Simulation summary

HfZrN (Pmn21); DFT (PBE); density of states within about 0.4 eV of the Fermi level: 0.469 states/eV per atom
hexagonal BiNi<sub>2</sub>Sb (P-6m2); r2SCAN+rVV10; density of states within about 0.4 eV of the Fermi level: 0.551 states/eV per atom
monoclinic Ba<sub>2</sub>Hg<sub>3</sub>O<sub>14</sub>Pd<sub>7</sub> (C2/m); DFT (PBEsol); density of states within about 0.4 eV of the Fermi level: 0.192 states/eV per atom
orthorhombic C<sub>5</sub>GeSi<sub>6</sub> (Pmm2), Ga-on-Si substitution (site 1 of 4), 1-in-24 replacement; DFT (PBEsol); density of states within about 0.4 eV of the Fermi level: 0.063 states/eV per atom
rhombohedral In<sub>12</sub>SeTe<sub>15</sub> (R3m); rVV10; density of states within about 0.4 eV of the Fermi level: 0.321 states/eV per atom
Ti2SSe2Te (P-3m1), P substituting for Se (site 1 of 2), 8.33% P; PBE+D3(BJ); density of states within about 0.4 eV of the Fermi level: 0.585 states/eV per atom
hexagonal Al<sub>3</sub>Ir (P6<sub>3</sub>/mmc), Cu-on-Al substitution, 1-in-36 replacement; revPBE; density of states within about 0.4 eV of the Fermi level: 0.301 states/eV per atom
cubic GaNb<sub>4</sub>Se<sub>8</sub> (F-43m), neutral Ga-on-Nb antisite defect, cell size N<sub>atoms</sub> = 26; DFT (PBE); density of states within about 0.4 eV of the Fermi level: 0.450 states/eV per atom
C15 Ni<sub>2</sub>Sc; WC (remark: doubtful: the average over energy may be far from the value at the Fermi level itself, and can even change the other way); density of states within about 0.4 eV of the Fermi level: 0.791 states/eV per atom
rhombohedral AlCSiTa (R3m), Ag-on-Al substitution, 25% Ag-doped; MS2; density of states within about 0.4 eV of the Fermi level: 0.280 states/eV per atom
monoclinic Pt<sub>2</sub>SSe<sub>2</sub>Te (Pm), neutral vacancy on the Se sublattice (site 1 of 2), cell size N<sub>atoms</sub> = 24; rev-vdW-DF2; density of states within about 0.4 eV of the Fermi level: 0.356 states/eV per atom
trigonal Al<sub>6</sub>N<sub>5</sub>P (P3m1), neutral H at an interstitial site, cell size N<sub>atoms</sub> = 36; DFT (r2SCAN) (remark: doubtful); density of states within about 0.4 eV of the Fermi level: 0.083 states/eV per atom
orthorhombic GeNi<sub>2</sub>Si (Pmm2); PW91; density of states within about 0.4 eV of the Fermi level: 0.471 states/eV per atom
trigonal Al<sub>2</sub>C<sub>2</sub>HfNb<sub>3</sub> (P3m1), Ta-on-Nb substitution (site 2 of 3), 1-in-12 replacement; DFT (PBE); density of states within about 0.4 eV of the Fermi level: 0.351 states/eV per atom
tetragonal HfSi<sub>2</sub>Ta (P4/mmm), neutral vacancy on the Hf sublattice, cell size N<sub>atoms</sub> = 32; DFT (r2SCAN); density of states within about 0.4 eV of the Fermi level: 0.478 states/eV per atom
orthorhombic C<sub>2</sub>GeRe<sub>4</sub>SiY<sub>2</sub> (Amm2); MS2; density of states within about 0.4 eV of the Fermi level: 0.526 states/eV per atom
Si2CGe (P3m1), P substituting for Si (3-fold site), 1 in 18; DFT (r2SCAN); density of states within about 0.4 eV of the Fermi level: 0.151 states/eV per atom
monoclinic N<sub>3</sub>NbTa<sub>5</sub> (Cm); DFT (PBE); density of states within about 0.4 eV of the Fermi level: 0.382 states/eV per atom; energy of mixing from Nb2N and Ta2N in the P-31m structure: -2.759 meV/atom
hexagonal MoRu<sub>5</sub> (P-6m2), Co-on-Ru substitution (site 3 of 3), 5% Co-doped; PW91; density of states within about 0.4 eV of the Fermi level: 0.928 states/eV per atom
cubic KP<sub>2</sub> (Fd-3m); DFT-LDA (remark: doubtful); density of states within about 0.4 eV of the Fermi level: 0.577 states/eV per atom
Pd6Au3In2Bi (Fmmm), Cd substituting for Au (next to 4 Bi and 8 Pd), 1 in 6; DFT (PBEsol); density of states within about 0.4 eV of the Fermi level: 0.414 states/eV per atom
hexagonal N<sub>2</sub>NbTa (P-6m2), neutral Nb-on-Ta antisite defect, cell size N<sub>atoms</sub> = 36; DFT-LDA; density of states within about 0.4 eV of the Fermi level: 0.099 states/eV per atom
tetragonal AsHMg<sub>2</sub> (P4/mmm), neutral H interstitial, cell size N<sub>atoms</sub> = 32; DFT (r2SCAN) (remark: doubtful); density of states within about 0.4 eV of the Fermi level: 0.121 states/eV per atom
α-SnO (P4/nmm), N substituting for O, under +1.2% of biaxial strain in the (001) plane, 25% N; PBE+D3(BJ); density of states within about 0.4 eV of the Fermi level: 0.207 states/eV per atom